Simulation summary

With r²SCAN, we obtain for monoclinic BaErAgS$_{3}$ [#12] an energy of formation of -1.89 eV/atom.
Calculations on C18H16FNO2 [P21] with r2SCAN+rVV10 yield an energy of formation of -0.21 eV/atom.
Calculations on rhombohedral Ag$_{3}$Hf$_{3}$S$_{8}$ [#166] with r²SCAN yield an energy of formation of -1.17 eV/atom.
Calculations on monoclinic BaMg$_{2}$Si$_{2}$ [#11] with r²SCAN yield an energy of formation of -0.35 eV/atom.
With r2SCAN+U, we obtain for trigonal Ba$_{3}$NiRuIrO$_{9}$ [#164] an energy of formation of -2.06 eV/atom.
With r2SCAN+U, we obtain for CuCo(PO4)2 [P21/m] an energy of formation of -1.75 eV/atom.
Calculations on trigonal MnThBr$_{6}$ [#162] with r2SCAN+U+rVV10 yield an energy of formation of -1.62 eV/atom.
With r²SCAN, we obtain for cubic RhPdAgIn [#216] an energy of formation of -0.30 eV/atom.
With r2SCAN+rVV10, we obtain for rhombohedral Cs$_{2}$K$_{2}$HgBi$_{2}$ [#166] an energy of formation of -0.49 eV/atom.
With r2SCAN+U, we obtain for Rb2ZnNp3O12 [C2/m] an energy of formation of -2.47 eV/atom.
Calculations on rhombohedral PrHBrCl [#160] with r2SCAN+rVV10 yield an energy of formation of -1.93 eV/atom.
With r²SCAN, we obtain for orthorhombic Pa$_{2}$H$_{5}$ [#72] an energy of formation of -0.37 eV/atom.
Calculations on rhombohedral CsRu(NH$_{3}$)$_{6}$(ClO$_{4}$)$_{2}$Cl$_{2}$ [#148] with r2SCAN+rVV10 yield an energy of formation of -0.55 eV/atom.
With r2SCAN+rVV10, we obtain for orthorhombic C$_{6}$H$_{13}$ClN$_{2}$ [#36] an energy of formation of -0.19 eV/atom.
With r²SCAN, we obtain for hexagonal SrHgCd [#187] an energy of formation of -0.47 eV/atom.
Calculations on cubic rubidium auride [#221] with r²SCAN yield an energy of formation of -0.30 eV/atom.
Calculations on orthorhombic Ca$_{3}$Ir$_{2}$As$_{3}$ [#63] with r²SCAN yield an energy of formation of -0.93 eV/atom.
With r²SCAN, we obtain for orthorhombic BaLa$_{3}$Mg$_{4}$ [#47] an energy of formation of -0.07 eV/atom.
Calculations on monoclinic Zr$_{2}$Nb$_{4}$C$_{3}$Sb$_{3}$ [#15] with r²SCAN yield an energy of formation of -0.64 eV/atom.
Calculations on orthorhombic Ba$_{2}$Pd$_{2}$In [#43] with r²SCAN yield an energy of formation of -0.65 eV/atom.
Calculations on orthorhombic Ca$_{4}$SbAsN [#63] with r2SCAN+rVV10 yield an energy of formation of -1.22 eV/atom.
With r²SCAN, we obtain for tetragonal FeCoNi$_{2}$ [#123] an energy of formation of -0.10 eV/atom.
With r²SCAN, we obtain for tetragonal TiV$_{2}$Au [#131] an energy of formation of -0.23 eV/atom.
Calculations on triclinic manganese(III) oxide [#2] with r2SCAN+U yield an energy of formation of -1.96 eV/atom. As measured, Mn2O3 (cubic, Ia-3) has a formation enthalpy of -959 kJ/mol, or -1.988 eV/atom.